## BeOsSi (Pnma)
r²SCAN results
magnetic moment: 0.00 μB/atom

## RhNiBa2O6 (Fm-3m)
r2SCAN+U results
magnetisation: 0.45 T

## AuK2Sb (Cmcm)
r2SCAN+rVV10 results
volume: 32.9 Å³/atom

## FeLaCaAs4 (Fmm2)
r²SCAN results
volume: 23.3 Å³/atom

## ZrBaSe3 (R-3)
HSE06 results
calculated least direct gap: 2.65 eV

## Nb5Co9Ga3Ge2 (R3m)
r²SCAN results
calculated band gap: 0.00 eV

## half-Heusler NiMgSb (F-43m)
PBE results
magnetic moment: 0.00 μB/atom

## Ca3PBr3 (Pm-3m)
HSE06 results
calculated band gap: 2.53 eV

## Mn2KP2 (I4/mmm)
r²SCAN results
shear modulus: 26 GPa
Young's modulus: 60 GPa

## La2Ta17 (I4/mmm)
r²SCAN results
volume: 19.8 Å³/atom

## TaRb2Br4F2 (C2/m)
r2SCAN+rVV10 results
calculated band gap: 1.54 eV

## Mn3O5 (P2/m)
r2SCANh results
band gap by r2SCANh: 1.68 eV
excess of the least direct gap over the band gap by r2SCANh: 0.13 eV